AgCu2Al (Pmmn) | r2SCAN | volume 13.6 Å³/atom
Co2 Sn1 U2 (P4/mbm) | MS0 (remark: doubtful) | volume 17.5 Å³/atom
Ca5 N2 S2 (C2/m) | PBEsol | volume 20.1 Å³/atom
Ca3 Ge1 N3 (R-3) | r2SCAN | volume 16.2 Å³/atom
SmOF (R-3m) | SevenNet-l3i5 (machine-learned potential) | volume 14.6 Å³/atom
Al3 Pt2 Sr2 (C2/m) | r2SCAN | volume 22.2 Å³/atom
Zr4N (Cmce) | r²SCAN+rVV10 | volume 19.4 Å³/atom
C2 U1 W1 (Pnma) | r²SCAN+D3(BJ) | volume 12.4 Å³/atom